Simulation summary

formula; case; theory; remark; valence band offset relative to the wurtzite phase (anion-aligned) [eV]; ΔCBM vs. wurtzite, anion alignment [eV]
layered hexagonal BeO doped with 8.33 cat% Mg, held flat; cell and ions relaxed to zero stress, single Be44Mg4O48 SQS cell; HSE06 on r²SCAN+rVV10 geometries; not checked against measurements; 0.11; -1.26
rock salt Al0.75Sc0.25N with Zn on 8.33% of the cation sites and Ti on 8.33% of the cation sites; stress-free, one quasi-random Al28Sc12Ti4Zn4N48 cell; HSE06 on r²SCAN+rVV10 geometries; not checked against measurements; 1.09; -0.51
rock-salt GaN co-doped with 12.5 at.% Be and 12.5 at.% Sn (cation basis); cell and ions relaxed to zero stress, single Ga36Be6Sn6N48 SQS cell; HSE06 on r²SCAN+rVV10 geometries; not checked against measurements; -0.23; -0.25
zb Al0.75Sc0.25N with 8.33% anion substitution by As; cell and ions relaxed to zero stress, single Al36Sc12N44As4 SQS cell; HSE06 on r²SCAN+rVV10 geometries; not checked against measurements; -0.14; -0.16
rock-salt AlN co-doped with 8.33 at.% In and 8.33 at.% La (cation basis); cell and ions relaxed to zero stress, single Al40In4La4N48 SQS cell; HSE06 on r²SCAN+rVV10 geometries; not checked against measurements; 0.11; 0.23